DFT results

[r2SCAN+rVV10] monoclinic Zn2(O2)F4 in Cm, No. 8: average net Bader charge per Zn atom = 1.51 e, average net Bader charge per O atom = 0.00 e, average net Bader charge per F atom = -0.75 e
[r2SCAN meta-GGA] rhombohedral ordered Ba0.8Sr0.2H2 in R-3m, No. 166: average net Bader charge per Ba atom = 1.47 e, average net Bader charge per Sr atom = 1.55 e, average net Bader charge per H atom = -0.74 e
[r2SCAN meta-GGA] tetragonal Ba2MgGa3Sn4 in P-4m2, No. 115: average net Bader charge per Ba atom = 1.27 e, average net Bader charge per Mg atom = 1.40 e, average net Bader charge per Ga atom = -0.23 e, average net Bader charge per Sn atom = -0.82 e
[r2SCAN meta-GGA] trigonal MnFe in P-3m1, No. 164: average net Bader charge per Mn atom = 0.07 e, average net Bader charge per Fe atom = -0.07 e
[r2SCAN meta-GGA] Ba2Ni4CuSi4 in C2/m: average net Bader charge per Ba atom = 1.24 e, average net Bader charge per Ni atom = -0.60 e, average net Bader charge per Cu atom = 0.07 e, average net Bader charge per Si atom = -0.04 e
[r2SCAN meta-GGA] Ac2H2TeS in P-3m1: average net Bader charge per Ac atom = 1.99 e, average net Bader charge per H atom = -0.67 e, average net Bader charge per Te atom = -1.24 e, average net Bader charge per S atom = -1.40 e
[r2SCAN+rVV10] monoclinic C18H4N2O4 in P21/c, No. 14: average net Bader charge per C atom = 0.36 e, average net Bader charge per H atom = 0.15 e, average net Bader charge per O atom = -1.15 e, average net Bader charge per N atom = -1.27 e
[r2SCAN meta-GGA] Heusler YPd2Pb in Fm-3m, No. 225: average net Bader charge per Y atom = 1.73 e, average net Bader charge per Pd atom = -0.82 e, average net Bader charge per Pb atom = -0.09 e